crystal	space group	system	theory	remark	result
θ-Al2O3	C2/m	F on O's site next to N on O's site, charge +1, spin 1/2, on the O site with 3 Al at a mean 1.83 Å and the O site with 3 Al at a mean 1.79 Å, about C1 symmetry, nucleus: O with 3 Al at 1.73 to 1.90 Å, 2.84 Å from the atom with the most spin	r2SCAN on HSE06 geometries	in a test radical the isotropic part was over 25% off the all-electron value	¹⁷O hyperfine coupling (Axx + Ayy + Azz)/3 -7.03 MHz; axial component of the ¹⁷O hyperfine tensor, (A∥ − A_iso)/2 -5.08 MHz
monoclinic HfO2	P21/c	C on O's site next to Sc on Hf's site, charge 0, spin 1/2, on the O site with 3 Hf at a mean 2.08 Å, about C1 symmetry, nucleus: O with 4 Hf at 2.11 to 2.27 Å, 2.55 Å from the atom with the most spin	PBEsol on HSE06 geometries	-	¹⁷O hyperfine coupling (Axx + Ayy + Azz)/3 -10.2 MHz; axial component of the ¹⁷O hyperfine tensor, (A∥ − A_iso)/2 -4.29 MHz; spin density integrated over the atom's Voronoi cell 0.032 electrons
HfZrO4	Pc	Ti on Hf's site next to interstitial H, polar orthorhombic phase, Hf and Zr in alternate (001) planes, charge -2, spin 1/2, about C1 symmetry, nucleus: O with 1 Ti at 2.05 Å, 2 Zr at 2.06 to 2.09 Å and 1 H at 2.32 Å, 2.05 Å from the atom with the most spin	DD-PBE0 on HSE06 geometries	-	¹⁷O hyperfine coupling (Axx + Ayy + Azz)/3 3.23 MHz; axial component of the ¹⁷O hyperfine tensor, (A∥ − A_iso)/2 -0.93 MHz; nuclear quadrupole coupling constant of ¹⁷O 1.31 MHz; spin density integrated over the atom's Voronoi cell -0.003 electrons
monoclinic ZrO2	P21/c	Y on Zr's site next to Y on Zr's site, charge -1, spin 1/2, about C1 symmetry, nucleus: O with 3 Zr at 2.06 to 2.17 Å, 2.69 Å from the atom with the most spin	PBEsol on HSE06 geometries	this charge is never the stable one	¹⁷O hyperfine coupling (Axx + Ayy + Azz)/3 -8.78 MHz; axial component of the ¹⁷O hyperfine tensor, (A∥ − A_iso)/2 -17.2 MHz; nuclear quadrupole coupling constant of ¹⁷O -1.83 MHz; spin density integrated over the atom's Voronoi cell 0.111 electrons